| crystal | symmetry | system | method | remark | result | lab value |
|---|---|---|---|---|---|---|
| NbN | Fm-3m | at 9 GPa | MS2 | - | theoretical band gap 0.00 eV | NbN (δ, cubic, Fm-3m) at ambient pressure: band gap 0 eV (a metal, no gap) |
| Nb2MoReSeS7 | - | atomically thin sheet, -1.5% biaxial strain in its plane | PET-MAD-S 1.6 (machine-learned potential) | - | energy relative to the unstrained cell 6.136 meV/atom; mean in-plane stress, positive in tension -2.139 N/m | - |
| W3MoS7Te | - | sheet | GFN1-xTB (tight binding) | - | theoretical smallest direct gap 1.942 eV | - |
| cubic SbIn | #221 | on the lattice of RhIn | DFT-PBE | - | bulk modulus 335 GPa | unstrained SbIn (F-43m): bulk modulus 46.2 GPa |
| Ge2N2O | C2/m | - | DFT-r2SCAN | doubtful: it includes the strain energy of another functional's geometry | energy relative to the Cmc21 structure 85.49 meV/atom | - |
| AuSbO2 | R-3m | on the lattice of AuAlO2 | PBE+U | - | theoretical band gap 0.00 eV | - |
| rhombohedral PbHgS2 | #160 | - | r2SCAN+D3(BJ) | - | hole mass (harmonic mean over directions) 0.481 m_e | - |
| Sc2TiSiO7 | Cm | -2.4% biaxial strain in the (001) plane | rigid-ion Morse (force field) | - | energy relative to the unstrained cell 9.167 meV/atom; mean in-plane stress, positive in tension -5.162 GPa | - |
| tetragonal Fe4NiB2As | #140 | - | DFT-PBE | - | lattice constant a 5.492 Å; lattice constant c 10.61 Å | - |
| orthorhombic ordered Mg0.25Cd0.5Hg0.25Se | #25 | +3% uniaxial strain along [010] | HSE06@PBE | - | theoretical band gap 1.20 eV | - |
| In4Se3S | P3m1 | - | rev-vdW-DF2 | - | theoretical smallest direct gap 0.237 eV | - |
| monoclinic Ga5AlP6 | #8 | +1.5% shear strain between [001] and [010] | DFT-PBE | - | energy relative to the unstrained cell 0.795 meV/atom; shear stress 0.811 GPa | - |